DFT results

We ran vdW-DF3-opt1 on the D024 TiPt3(0001) surface (film thickness 15.7 Å) and found that its theoretical VBM–CBM gap is 0.00 eV.

When the (101) surface of CaRhAsF (P4/nmm) (10.8 Å film) is calculated with HSE06 hybrid DFT (remark: doubtful), the WF is 4.05 eV.

We ran r2SCAN meta-GGA on a neutral La vacancy (V_La) in LaNi3Cu2 (P6/mmm, No. 191) (36 atoms/cell) and found that its density of states within about 0.4 eV of the Fermi energy is 0.803 states/eV per atom.

We ran DFT (PBEsol) on an Ir-on-Co substitution (Ir_Co) in NbCoAl5 (P4/mmm, No. 123) (on 1 of 4 sublattice sites) and found that its density of states within about 0.4 eV of the Fermi energy is 0.493 states/eV per atom.

When the Ta6Mo(101) surface (I4/mmm, No. 139) (film thickness 9.6 Å) is calculated with WC, the density of states within about 0.2 eV of the Fermi energy is 0.904 states/eV per atom.

When Ge substituting for C in Nb4AlSnC2 (P-6m2) (1 in 8) is calculated with PET-OMat-S (machine-learned potential), the energy of substitution is 3.40 eV.

We ran DFT (PBEsol) on a neutral H vacancy (V_H) in RbAlSbH (R3m, No. 160) (32 atoms/cell) and found that its net spin magnetic moment per cell is 1 Bohr magnetons and its maximum site-projected spin moment is 0.196 Bohr magnetons.

We ran rev-vdW-DF2 on ordered WSe1.5Te0.5 (P3m1, No. 156) and found that its theoretical maximum gap around the Fermi energy is 0.623 eV and its theoretical energy gap between occupied and unoccupied states is 0.623 eV.

When a neutral Pd vacancy (V_Pd) (next to 2 Ag, 8 Pd and 2 Pt) in PtPd6Ag (P4/mmm, No. 123) (32 atoms/cell) is calculated with r2SCAN meta-GGA, the avg. 1NN radial relaxation around the defect (+ outward, − inward) is -0.049 Å and the greatest distance moved by any host atom is 0.076 Å.

When ordered Ta0.5Nb0.5W3 (Pmmm, No. 47) is calculated with r2SCAN meta-GGA, the density of states within about 0.4 eV of the Fermi energy is 0.410 states/eV per atom.

We ran DFT (PBEsol) on Hf2Co6B (Fm-3m, No. 225) and found that its density of states within about 0.2 eV of the Fermi energy is 0.801 states/eV per atom, its electron spin polarization in an energy window around EF is 2.51 %, its Voigt–Reuss–Hill shear modulus is 104.3 GPa, its aggregate Young's modulus Y (VRH) is 269.8 GPa, its elastic stiffness constant C11 is 336.7 GPa and its elastic stiffness constant C12 is 158.6 GPa.

When a 2D sheet of BiSb3Se4Te2 (Cm, No. 8) (3L) is calculated with HSE06+D3 (remark: doubtful), the CBM depth below vacuum is 4.59 eV.

When Y2PtPd5 (Pbam, No. 55) is calculated with DFT-LDA, the density of states within about 0.4 eV of the Fermi energy is 0.591 states/eV per atom.

We ran DFT (PBEsol) on a neutral Ca vacancy (V_Ca) in Ca2RhIn8 (P4/mmm, No. 123) (33 atoms/cell) and found that its density of states within about 0.4 eV of the Fermi energy is 0.419 states/eV per atom.

When the L10 PtHg(110) surface (film thickness 4.2 Å) is calculated with HSE06 hybrid DFT, the WF is 4.89 eV.

We ran SG4 on Bi substituting for Si in Pt5PbSi (P4/mmm) (1 in 4) and found that its energy of substitution is 3.86 eV.